Simulation summary

amorphous InGaZnO4 (cooled at 3 K/ps), O atom (neighbours Ga at 1.84 Å (which has 4 O), Ga at 1.87 Å (4 O), Zn at 1.97 Å (4 O)), defect-free, quenched sample 4 by r²SCAN ΔSCF (remark: not checked against measurements; a learned potential made the glass) => O 1s core-level shift (CLS) from the mean O binding energy in the pristine film 0.59 eV
In-Ga-Zn oxide (amorphous, 2:1:1 metal atomic ratio), O atom (neighbours Zn at 1.94 Å (which has 3 O), Zn at 1.96 Å (4 O), In at 2.16 Å (3 O), In at 2.17 Å (5 O); 2.89 Å from the defect) at an O vacancy holding one H (charge -1; as H on metal; the missing O was bonded to 3 In and 1 Zn; nearest metals Zn at 1.8 Å, In at 2.2 Å, In at 2.7 Å, In at 2.8 Å and In at 3.4 Å) by HSE06 ΔSCF on r²SCAN geometries (remark: not checked against measurements; a learned potential made the glass; it may ionize in a larger cell; metals trap two of the electrons, and in HSE06 such forms are almost never as stable as charge +1; without the cell's charged background, about 0.2 eV higher per unit of positive charge) => O 1s core-level shift (CLS) from the mean O binding energy in the pristine film 0.16 eV